Simulation summary

| Compound | Space group | System | Functional | Remark | Result |
|---|---|---|---|---|---|
| Mo((CH3)3CN) adsorbed on Si-terminated tetragonal MoSi2(112) | - | - | optB88-vdW//rev-vdW-DF2 | the same calculation in rev-vdW-DF2 missed its lab check | formation energy (against Mo(s), CH4(g), NH3(g) and H2(g)) 2.04 eV |
| amorphous InGaZnO_x (In/Ga/Zn molar ratio 2/1/2) | - | O atom (bonded to 2 In and 2 Ga; to 1 In and 2 Ga without the defect; 3.27 Å from the defect) at interstitial H (charge -1; as a hydroxyl; nearest metals Zn at 2.3 Å, Ga at 2.5 Å, Ga at 2.5 Å, Zn at 2.6 Å and Zn at 2.8 Å) | HSE06 on r2SCAN geometries | such values missed their lab check; a learned potential made the glass; metals trap two of the electrons, and in HSE06 such forms are almost never as stable as charge +1 | quadrupole coupling C_Q of ¹⁷O 4.64 MHz |
| Mg/Ge co-substituted wurtzite GaN with cation-site fractions of 4.17% Mg and 4.17% Ge | - | fully relaxed Ga₄₄Mg₂Ge₂N₄₈ supercell, one special quasi-random structure | DFT (LDA) | not checked against measurements | electromechanical coupling kt² 1.8 % |
| Ga₉Rh₂ | P2₁/c | r²SCAN meta-GGA geometry, axes labelled c, a, b from longest to shortest | PBEsol + Boltzmann transport with a constant relaxation time | the same calculation in r2SCAN missed its lab check on Hall coefficients for a constant mean free path | ordinary weak-field Hall coefficient at 295 K (negative if electron-like) (averaged over directions) 2.38 ×10⁻¹⁰ m³/C |
| gaseous Ti(SiH3)3 | - | name: tris(silyl)titanium | ωB97M-V//ωB97X-D3(BJ) | not checked against measurements | adiabatic electron affinity 2.78 eV |
| isolated Ru⁰–Bi⁰ atom pair | - | lowest electronic state found, relative to the separated-atom limit | scalar-relativistic Hartree-Fock | not checked against measurements | interaction energy (0.9 Å apart) 496.4 eV; interaction energy (1 Å apart) 318.1 eV; interaction energy (1.1 Å apart) 209.1 eV |
| dissociation of adsorbed CH₃NH₂ into adsorbed CH₃NH and H on Mo(321) | - | - | r2SCAN+rVV10//rev-vdW-DF2 | the same calculation in rev-vdW-DF2 missed its lab check | activation barrier from the adsorbed reactant 0.63 eV; energy of the transition state relative to the gas-phase reactant -0.86 eV |
| bare Ru(0001) | - | reaction MoCl5 → MoCl4* + Cl* at a full inhibitor layer of butanethiol (bound by BuSH → C4H9S* + ½ H2; 5.7 per nm²), 1.57 nm² cell, gas at 10 Pa | transition-state theory on r2SCAN+rVV10 | not checked against measurements; each molecule is taken to wait as the bound ion; from a constrained structure, not a true saddle; the inhibitors move aside, over an unknown barrier; the top may be a constrained point on the way into the layer; with estimated vibrations | log10 of the reverse rate constant in s⁻¹ (400 °C) -2.8; log10 of the reaction probability per collision (400 °C) -8.2 |
| 4H-SiC | P63mc | vacancy of Si next to interstitial F, 4H polytype, charge -1, spin 1, on the hexagonal site of Si, about Cs symmetry, nucleus: Si with 4 C at 1.81 to 1.91 Å, 1.81 Å from the atom with the most spin, mean of 2 alike | DFT-HSE06 | the isotropic part lacks core polarization | principal ²⁹Si hyperfine value (smallest in size) 11.8 MHz; principal ²⁹Si hyperfine value (middle in size) 12.4 MHz; principal ²⁹Si hyperfine value (largest in size) 12.8 MHz |
| non-crystalline In-Zn oxide of metal composition In:Zn = 1:1 | - | O atom (bonded to 4 In; 3.08 Å from the defect) at interstitial H (charge -1; as H on metal; nearest metals Zn at 1.7 Å, In at 1.8 Å, Zn at 2.5 Å, In at 2.8 Å and Zn at 3.3 Å) | HSE06 on r2SCAN geometries | such values missed their lab check; a learned potential made the glass; usually not the lowest form at this charge | quadrupole coupling C_Q of ¹⁷O 2.34 MHz |
| gaseous Hf(vinyl)(OMe)3 | - | name: trimethoxo(vinyl)hafnium | ωB97X-D3(BJ) | - | Hf-C distance (center to ligand) 2.234 Å; Hf-O distance (center to ligand) 1.926 Å; smallest C-Hf-O angle 105 degrees; largest C-Hf-O angle 107 degrees; smallest O-Hf-O angle 112 degrees; largest O-Hf-O angle 113 degrees |
| atomic N adsorbed on dried amorphous SiO2, with strained, exposed Si and 1.4 free OH per nm² | - | coverage of 0.69 × 10¹⁴ cm⁻² | rev-vdW-DF2//r2SCAN+rVV10 | the same calculation in r2SCAN+rVV10 missed its lab check; one small patch, and a learned potential made the glass; the surface is metastable, as it has a lower form; a bond of the surface opens | adsorption energy (negative if bound) -2.02 eV; adsorption energy (against half a free N2 molecule) 3.14 eV |
| interstitial hydrogen in amorphous indium gallium zinc oxide (In:Ga:Zn = 3:1:1) | - | +1 charge, hydroxyl H on an O linked to In at 2.17, 2.37, 2.55 Å, next O at 1.82 Å from H | DFT-r2SCAN | a learned potential made the glass; this method's wavenumbers just missed their lab check | harmonic O-H stretch wavenumber 3192 cm-1; O-H bond length 0.993 Å; Bader charge of H 0.59 e |
| dissociation of adsorbed CH₃N(CH)CH₃ into adsorbed CH₃N(C)CH₃ and H on Cu(111) | - | - | optB88-vdW//rev-vdW-DF2 | not checked against measurements | reaction energy (each species adsorbed separately) 0.02 eV |
| CO₂ adsorbed on the Rh(211) surface | - | - | detailed balance with unit sticking on optB88-vdW//rev-vdW-DF2 | the same calculation in rev-vdW-DF2 missed its lab check on binding energies | log10 of the desorption rate constant in s⁻¹ (200 °C) 10.1; log10 of the desorption rate constant in s⁻¹ (300 °C) 11.2; log10 of the desorption rate constant in s⁻¹ (400 °C) 11.9 |
| amorphous InGaZnO_x (In/Ga/Zn molar ratio 1/3/2) | - | O atom (bonded to 1 Ga and 2 Zn; 2.65 Å from the defect) at an O vacancy holding one H (charge -1; as H on metal; the missing O was bonded to 1 In and 3 Ga; nearest metals Ga at 1.8 Å, Ga at 2.2 Å, In at 2.2 Å, Ga at 2.4 Å and Ga at 3.0 Å) | DFT-r2SCAN | not checked against measurements; a learned potential made the glass; metals trap two of the electrons, and in HSE06 such forms are almost never as stable as charge +1; includes a lasting rearrangement of the glass; without the cell's charged background, about 0.2 eV higher per unit of positive charge; with the core hole its sign may differ | initial-state O 1s binding-energy shift (relative to its element's mean in the defect-free film) -0.56 eV; initial-state O 1s binding-energy shift (relative to the same atom without the defect) -0.43 eV |
| Au₂Sc | I4/mmm | at the r2SCAN equilibrium geometry | DFT-HSE06 | - | ballistic conductance per area (across the (001) plane) 0.371 ×10¹⁵ S/m²; ballistic conductance per area (across the (100) plane) 0.436 ×10¹⁵ S/m²; ballistic conductance per area (across the (110) plane) 0.488 ×10¹⁵ S/m²; ballistic conductance per area (across the (101) plane) 0.445 ×10¹⁵ S/m²; ballistic conductance per area (across the (111) plane) 0.477 ×10¹⁵ S/m² |
| one Hf atom on a free-standing trigonal-prismatic (1H) TaS₂ monolayer missing one S atom from its upper face | - | adsorption site on approach from below | rev-vdW-DF2 | the same calculation in r2SCAN+rVV10 missed its lab check | height above the sheet's mid-plane -2.47 Å |
| Mo-substituted ZnO (P63mc, Zn-site dopant fraction 2.78%, dopant concentration 1.2×10²¹ cm⁻³) | - | without spin-orbit coupling, r2SCAN cell size and shape kept as before doping, periodically spaced neutral dopants, local point group 3m | LAK on r2SCAN geometries | not checked against measurements | magnetic moment per dopant 2.1 μB; magnetic moment on Mo 1.71 μB; magnetic moment on Mo's neighbors 0.16 μB |
| NH₂/H-terminated Si(100)-(2×1) (one of each per dimer, all NH₂ on the same side of the dimer row) | - | band of the antisymmetric Si-N stretch of NH bonded to two Si (one mode per cell) at the reacting site after the step N-H* + SiMe3(NMe2) → N-SiMe3* + HNMe2, in-plane cell area of 1.2 nm² | r2SCAN+rVV10 | the product may have lower forms | mean length of the stretching bonds 1.731 Å; Cartesian force constant between the bond's two atoms (along the bond) 19.3 eV/Å²; share of the named motion in the band 78 % |
| gaseous RhF(OH) | - | name: fluoro(hydroxo)rhodium | CCSD(T)//ωB97X-D3(BJ) | not checked against measurements; spin-contaminated | vertical ionization energy 10.20 eV |
| In₂O₃ in the amorphous state | - | O atom (bonded to 4 In; 2.28 Å from the defect) at interstitial H (charge +1; as a hydroxyl; nearest metals In at 2.5 Å, In at 2.5 Å, In at 2.6 Å, In at 2.7 Å and In at 2.8 Å) | DFT-r2SCAN | not checked against measurements; a learned potential made the glass; without the cell's charged background, about 0.2 eV higher per unit of positive charge; with the core hole its sign may differ | initial-state O 1s binding-energy shift (relative to its element's mean in the defect-free film) -0.16 eV; initial-state O 1s binding-energy shift (relative to the same atom without the defect) 0.04 eV |
| non-crystalline In-Ga oxide of metal composition In:Ga = 1:5 | - | Ga atom (bonded to 4 O; 2.65 Å from the defect) at an O vacancy (charge +2; the missing O was bonded to 3 Ga; nearest metals Ga at 2.1 Å, Ga at 2.6 Å, Ga at 2.7 Å, Ga at 3.1 Å and Ga at 3.4 Å) | DFT-r2SCAN | such values missed their lab check; a learned potential made the glass; includes a lasting rearrangement of the glass | quadrupole coupling C_Q of ⁷¹Ga 14.4 MHz; field-gradient asymmetry η 0.75 |
| gas-phase reaction [Ag(OH)]2 → 2 Ag(OH) | - | - | ωB97M-V//PBE0-D3(BJ) | not checked against measurements | dissociation enthalpy at 298 K 179.0 kJ/mol; Gibbs energy of reaction at 298 K and 1 bar 132 kJ/mol; Gibbs energy of reaction at 500 K and 1 bar 100 kJ/mol; Gibbs energy of reaction at 700 K and 1 bar 69 kJ/mol |